Within r²SCAN, intermetallic Re3Ni in No. 221 is found to have an energy of formation of 0.01 eV per atom.
Within HSE06, kesterite Cu2ZnSnSe4 in I-4 is found to have a net moment of 0.00 μB per atom.
BaSeF in No. 12 was studied in r²SCAN, where its volume equals 24.6 Å³ per atom.
Within PBEsol, Mo24Si7P in No. 204 is found to have a volume of 14.3 Å³ per atom.
The N_O defect in Cd4OS3 in No. 31 was studied in r2SCAN, against HSE06's band edges, where its defect's donor level, below the conduction-band bottom equals 1.31 eV, its defect's acceptor level, above the valence-band top equals 0.93 eV and its defect's deepest level, from the nearer band edge equals 0.84 eV.
Within RPBE, the (010) surface plane of palladium boride Pd5B in No. 14 is found to have an adsorption energy of whole O2 in RPBE of -0.33 eV.
The (01-12) surface plane of cadmium tin fluoride CdSnF6 in No. 148 was studied in DD-RSH-CAM, as a correction to r2SCAN+rVV10, where its ionisation energy by DD-RSH-CAM equals 14.39 eV and its electron affinity by DD-RSH-CAM equals 4.17 eV.
Within r²SCAN, calcite-type aluminium orthoborate is found to have a net moment of 0.00 μB per atom.
Experiment gives Fe2SiO4 (Pnma) a density of 4.392 g/cm³ (fayalite, 298 K, specific gravity). α-iron(II) orthosilicate was studied in r2SCAN+rVV10, where its density equals 4.50 g/cm³, its energy above competing phases equals 103 meV/atom and its cohesive energy equals 5.77 eV/atom.
The (0001) surface plane of intermetallic TaRhGa in No. 194 was studied in r²SCAN, where its surface energy equals 1.95 J/m².
Within r²SCAN, Ni4Ge3Si in No. 11 is found to have a density of 7.71 g/cm³, an energy above competing phases of 21 meV/atom, a cohesive energy of 4.67 eV/atom and a states at Fermi level of 0.27 per eV per atom.
Within r²SCAN, GdTa3O9 in P21/m (remark: the magnetic order is undecided) is found to have a net moment of 0.00 μB per atom.
Cd16Hg16O31Se in No. 8 was studied in r2SCANh, where its net moment equals 0.00 μB per atom.
Within r²SCAN, the (110) surface plane of Ti7Pb24GeO40 in No. 1 (remark: perhaps lowered by a distortion) is found to have a surface energy of 0.55 J/m².
Within r2SCAN+rVV10, Bi2Sn2S5 in Pnma is found to have a volume of 25.0 Å³ per atom.
Within r2SCAN+rVV10, intermetallic LaPtAl4 in No. 63 is found to have a shear modulus of 60 GPa and a Young's modulus of 148 GPa.
Within G0W0@r2SCAN (with r2SCAN's spin-orbit coupling added), HgC3NH10I3 in No. 14 is found to have a calculated least direct gap by G0W0 with spin-orbit coupling of 3.85 eV and a calculated excess of the least direct gap over the band gap by G0W0 with spin-orbit coupling of 0.00 eV.
Within r²SCAN, the lithium hafnium selenide LiHfSe2 in No. 164 is found to have a net moment of 0.00 μB per atom.
Within r²SCAN, the (110) surface plane of calcium yttrium ruthenium hydride CaYRuH6 in No. 216 is found to have a surface energy of 0.70 J/m².
molybdenum boron carbide (Mo2BC) in No. 63 was studied in PBEsol, where its bulk modulus equals 339 GPa.
Within r²SCAN, the (10-10) surface plane of intermetallic Ta6Nb in No. 148 is found to have a surface energy of 2.71 J/m².
Mn7SbO8(AsO4) in Imma was studied in r2SCAN+U (remark: the magnetic order is undecided), where its largest atomic moment equals 4.22 μB, its magnetisation equals 0.23 T and its lead of parallel spins over the best other order equals -42 meV per magnetic atom.
Cu2ZnSiSe2S2 in C2 was studied in r²SCAN, where its density equals 4.73 g/cm³, its energy above competing phases equals 10 meV/atom and its cohesive energy equals 3.69 eV/atom.
HoCuS2 in Pnma was studied in r²SCAN, where its shear modulus equals 34 GPa and its Young's modulus equals 88 GPa.
Within optB86b-vdW, the yttrium platinum selenide Y2PtSe in No. 63 is found to have a volume of 23.0 Å³ per atom.
Co16CrGe7O32 in P-43m was studied in HSE06 (remark: the magnetic order is undecided), where its largest atomic moment equals 2.63 μB and its magnetisation equals 0.93 T.
Within r²SCAN, a dilute La solute in Mo3N2 in R-3m is found to have a heat of solution of La of 1.67 eV, a heat of solution of La at saturation of 4.32 eV and a change of volume by one atom of La of 14.2 Å³.
Within r²SCAN, the (100) surface of ZnSc2O4 in Fd-3m is found to have an ionization potential of 5.73 eV.
Within r²SCAN, the gadolinium yttrium molybdenum oxide Gd7YMo12O48 in No. 8 is found to have a density of 4.39 g/cm³, an energy above competing phases of 10 meV/atom and a cohesive energy of 6.17 eV/atom.
indium manganite (MnInO3) in No. 194 was studied in r²SCAN, where its bulk modulus equals 193 GPa.
Within HSE06, strontium orthoborate (Sr3(BO3)2) in No. 58 is found to have a calculated least direct gap of 5.30 eV and a calculated band gap with spin-orbit coupling of 5.30 eV.
Fe5GeB2 in No. 140 was studied in r²SCAN, where its energy of formation equals -0.16 eV per atom.